Calculated properties

At the PBEsol+D3(BJ) level, the (11-20) surface of ZnSiN2 (space group P3m1) (9.1 Å film) shows an electron affinity of 4.1 eV.
According to DFT-LDA, an ultrathin sheet of AlGa3Te4 has an electron affinity of 4.1 eV.
According to HSE06 hybrid DFT, an ultrathin sheet of Mo2S3Se has an electron affinity of 4.1 eV.
According to r2SCAN meta-GGA, a (110)-oriented surface of InN2Sc (space group P4/mmm) (4.5 Å thick film) has an electron affinity of 3.6 eV.
According to HSE06 hybrid DFT, the (100) surface of anti-Ruddlesden–Popper Ca4As2O (space group I4/mmm) (9.0 Å film) has an electron affinity of 2.1 eV.
At the DFT (PBE) level, an ultrathin sheet of PbTe shows an electron affinity of 3.4 eV.
At the r2SCAN meta-GGA level, a (11-20) slab of AlInN2 (approximately 8 Å thick, indexed in the ordered unit cell, with Y on the outermost In sites) shows an electron affinity of 1.9 eV.
According to HSE06@PBE, a (11-20)-oriented surface of anti-CdCl2-type Cs2O (14.4 Å thick film) has an electron affinity of 1.2 eV. As measured, Cs2O (R-3m) has an electron affinity of 0.6 eV (n-type).
At the r2SCAN meta-GGA level, a (110)-oriented surface of AgInTe2 (space group I-42d) (6.8 Å thick film) shows an electron affinity of 4.2 eV.
According to rev-vdW-DF2, a (001)-oriented surface of rock-salt NSc (space group Fm-3m) (9.0 Å thick film) has an electron affinity of 3.8 eV.
According to DFT (PBEsol), a (111)-oriented surface of cubic Ag2O (space group Pn-3m) (10.9 Å thick film) has an electron affinity of 4.6 eV.
At the DFT (PBEsol) level, a (010)-oriented surface of GeSnTe2 (space group Cm) (8.6 Å thick film) shows an electron affinity of 4.1 eV.
At the PBEsol+D3(BJ) level, an ultrathin sheet of Bi3SbTe6 (space group Pm) (1 ML) shows an electron affinity of 4.4 eV.
According to DFT (PBE), a (110)-oriented surface of BrFNa2 (space group P4/mmm) (11.2 Å thick film) has an electron affinity of 2.1 eV.
According to PBE+D3(BJ), an ultrathin sheet of AgP2S6Sc (space group P-31c) (1 ML) has an electron affinity of 4.1 eV.
At the DFT (PBEsol) level, a (11-20)-oriented surface of GaInN2 (space group P3m1) (10.0 Å thick film) shows an electron affinity of 4.6 eV.
According to HSE06@PBE, a (11-20)-oriented surface of MgSSeZn (space group P3m1) (4.0 Å thick film) has an electron affinity of 3.0 eV.
At the DFT (PBEsol) level, the (111) surface of antifluorite Mg2Sn (space group Fm-3m) (7.8 Å film) shows an electron affinity of 3.1 eV.
At the PBE+D3(BJ) level, an ultrathin sheet of MoSe4W (space group Pmma) (1 ML) shows an electron affinity of 3.7 eV.
According to DFT (PBE), a (110)-oriented surface of AlAsINa (space group Fmmm) (8.8 Å thick film) has an electron affinity of 3.7 eV.
According to PBE+D3(BJ), the (110) surface of SrCaSbI (space group P4/mmm) (6.6 Å film) has an electron affinity of 3.0 eV.
At the DFT (PBEsol) level, a sheet of Hf2Zr2Se3S5 shows an electron affinity of 5.3 eV.
According to rev-vdW-DF2, a (010)-oriented surface of GeSc2SeTe3 (space group Imm2) (8.8 Å thick film) has an electron affinity of 4.3 eV.
At the HSE06 hybrid DFT level, an ultrathin sheet of BiSb2ScTe6 (remark: doubtful) shows an electron affinity of 4.5 eV.
At the PBE+D3(BJ) level, a sheet of WMoS2Te2 (space group Cm) (2 layers) (remark: doubtful) shows an electron affinity of 3.2 eV.
According to DFT (PBEsol), a (11-20)-oriented surface of Ge2SiSn (space group R3m) (d_slab = 6.2 Å, hydrogen termination) has an electron affinity of 3.4 eV.
At the DFT (PBEsol) level, the (110) surface of zinc-blende AlAs (space group F-43m) (16.2 Å film) shows an electron affinity of 4.4 eV. Experimentally, AlAs (F-43m) has an electron affinity of 3.5 eV (approximate value).
At the r2SCAN meta-GGA level, a (100)-oriented surface of BiCuOTe (space group P4/nmm) (4.1 Å thick film) shows an electron affinity of 3.8 eV.
According to SCAN, the (11-20) surface of Al2AsSb (space group R3m) (8.4 Å film) has an electron affinity of 4.2 eV.
At the RPBE level, a (110)-oriented surface of O5Ta2 (space group Cmmm) (7.3 Å thick film) shows an electron affinity of 3.9 eV. Measurements on O5Ta2 (phase not stated) find an electron affinity of 3.3 eV.
At the DFT (PBE) level, a (11-20)-oriented surface of Se2SnSr (space group R-3m) (4.4 Å thick film) shows an electron affinity of 2.4 eV.
According to r2SCAN+D4, a (0001)-oriented surface of Bi2EuMg2 (space group P-3m1) (7.6 Å thick film) has an electron affinity of 2.9 eV.